First-principles data

When Hf0.5Zr0.5O2:Ce (6.25 cat%) in the monoclinic P21/c phase (coherent with the (111) plane of the polar phase at 0% biaxial strain, in its own most stable orientation, one SQS supercell (Hf15Zr15Ce2O64)) is calculated with r²SCAN+rVV10 (remark: the monoclinic phase is strongly distorted), the mass density ρ is 7.798 g/cm^3 and the effective polar phonon frequency is 238 cm⁻¹.